Calculated properties

| crystal | case | method | remark | result |
|---|---|---|---|---|
| CH3-functionalized a-SiO2 with 4.1 Si-CH3 sites per nm² | C atom (bonded to H, O and 2 C) of intact adsorbed AlMe2(OiPr), at a coverage of 0.69/nm² | HSE06 ΔSCF on r²SCAN+rVV10 geometries | its lab check passed, but had no case like this; one small patch, and a learned potential made the glass | C 1s XPS binding energy referred to the vacuum level of the surface before adsorption and calibrated to a single measured peak 291.79 eV |
| (0001) surface of ruthenium with every fcc hollow occupied by one hydrogen atom | C atom (in C6H12; bonded to H and 2 C, and to Ru of the surface; C-C 1.49 to 1.53 Å, C-surface Ru 2.17 Å) of reacted 3-hexyne (turned into C6H11 (with H from the slab, on H and Ru)), at a coverage of 0.99/nm² | r²SCAN ΔSCF on r²SCAN+rVV10 geometries | its lab check passed, but had no case like this; other products may be lower | carbon 1s electron binding energy below the Fermi level after calibration against a single experimental peak 283.12 eV |
| bare Si(100) in the p(2×2) buckled-dimer reconstruction | C atom (in CH3; bonded to 3 H, and to Si of the surface) of reacted AlMe2Cl (split into CH3AlCl (on Si) and CH3 (on Si)), at a coverage of 0.85/nm² | PBEsol ΔSCF on r²SCAN+rVV10 geometries | its lab check passed, but had no case like this; other products may be lower | C 1s XPS binding energy referred to the vacuum level of the surface before adsorption and calibrated to a single measured peak 288.71 eV |
| pristine Mo(110) | C atom (bonded to 2 C and F, and to 2 Mo of the surface) of intact adsorbed hexafluorobutadiene, at a coverage of 0.89/nm² | RPBE ΔSCF on r²SCAN+rVV10 geometries | its lab check passed, but had no case like this; at best metastable, as a reacted form is lower | carbon 1s electron binding energy below the Fermi level after calibration against a single experimental peak 285.85 eV |
| hydroxylated (-111) face of monoclinic-phase HfO2 bearing 2.3 terminal and 2.3 bridging OH groups per square nanometer | C atom (bonded to H, 2 C and Mg; one of 5 alike) of intact adsorbed MgCp2, at a coverage of 0.76/nm² | PBEsol ΔSCF on r²SCAN+rVV10 geometries | its lab check passed, but had no case like this; partly dissociated, with a bond stretched by over 18% | C 1s XPS binding energy referred to the vacuum level of the surface before adsorption and calibrated to a single measured peak 288.59 eV |